* NbW<sub>2</sub>O<sub>8</sub> (Amm2): DFT-PBE near-Fermi-level density of states (DOS, window half-width ≈ 0.4 eV) 0.171 states/eV per atom
* Hf3TiC2N2 (P4mm), Se substituting for N (next to 2 Hf and 4 Ti), 1 in 8: PBE+rVV10L near-Fermi-level density of states (DOS, window half-width ≈ 0.4 eV) 0.212 states/eV per atom
* GaAlAsBi (R3m): DFT-r2SCAN near-Fermi-level density of states (DOS, window half-width ≈ 0.4 eV) 0.057 states/eV per atom
* MgCu2-type ZrFe<sub>2</sub>: DFT-PBE near-Fermi-level density of states (DOS, window half-width ≈ 0.4 eV) 0.927 states/eV per atom, spin polarisation in the vicinity of the Fermi level -14.38 %, largest on-site spin moment 1.773 μ_B; vs measured: ordered moment = 1.56 μB (MgCu2 type, for Fe)
* TaNb<sub>3</sub>Co<sub>8</sub> (R3m): DFT-r2SCAN near-Fermi-level density of states (DOS, window half-width ≈ 0.4 eV) 1.397 states/eV per atom
* ZrSiO (P4/nmm), neutral Zr vacancy, 24-atom cell: DFT-PBEsol near-Fermi-level density of states (DOS, window half-width ≈ 0.4 eV) 0.171 states/eV per atom
* Sn<sub>3</sub>SiGe<sub>4</sub> (P-43m): DFT-PBE (remark: doubtful) near-Fermi-level density of states (DOS, window half-width ≈ 0.4 eV) 0.064 states/eV per atom
* Ti<sub>2</sub>TaNbAl<sub>12</sub> (Pmmm): WC near-Fermi-level density of states (DOS, window half-width ≈ 0.4 eV) 0.313 states/eV per atom
* PtCuTe<sub>2</sub> (P4/mmm): DFT-r2SCAN near-Fermi-level density of states (DOS, window half-width ≈ 0.4 eV) 0.505 states/eV per atom
* Sn<sub>3</sub>Si<sub>5</sub> (I-42m): vdW-DF-cx near-Fermi-level density of states (DOS, window half-width ≈ 0.4 eV) 0.432 states/eV per atom
* TiMoAl6 (C2/m), neutral Al vacancy (next to 8 Al, 2 Mo and 2 Ti), 24-atom cell: r2SCAN+rVV10 near-Fermi-level density of states (DOS, window half-width ≈ 0.4 eV) 0.358 states/eV per atom
* HgMnO3 (Pm-3m): DFT-PBE (remark: doubtful) near-Fermi-level density of states (DOS, window half-width ≈ 0.4 eV) 0.336 states/eV per atom, spin polarisation in the vicinity of the Fermi level 62.02 %
* LaY<sub>2</sub> (P-6m2), calcium on the yttrium site (next to 12 Y), doped with 25% calcium: revPBE near-Fermi-level density of states (DOS, window half-width ≈ 0.4 eV) 1.685 states/eV per atom
* NbCu2 (Fd-3m), Fe substituting for Cu, 1 in 16: DFT-PBEsol near-Fermi-level density of states (DOS, window half-width ≈ 0.4 eV) 1.189 states/eV per atom, spin polarisation in the vicinity of the Fermi level -1.46 %, net spin magnetic moment per cell 3.321 μ_B, largest on-site spin moment 1.008 μ_B
* trichromium silicide (Fm-3m), molybdenum on the chromium site (next to 4 Cr and 4 Si), 1/24 substitution: SCAN (remark: doubtful) near-Fermi-level density of states (DOS, window half-width ≈ 0.4 eV) 0.457 states/eV per atom, spin polarisation in the vicinity of the Fermi level -87.24 %, net spin magnetic moment per cell 16.01 μ_B, largest on-site spin moment 1.949 μ_B
* Hf<sub>4</sub>CN<sub>3</sub> (I4/mmm), boron on the nitrogen site (site 2 of 2), doped with 6.67% boron: DFT-r2SCAN near-Fermi-level density of states (DOS, window half-width ≈ 0.4 eV) 0.222 states/eV per atom